Co3Pt4 (space group #139)
functional: r²SCAN
density: 16.78 g/cm³
energy above competing phases: 40 meV/atom
cohesive energy: 5.38 eV/atom
states at Fermi level: 0.77 per eV per atom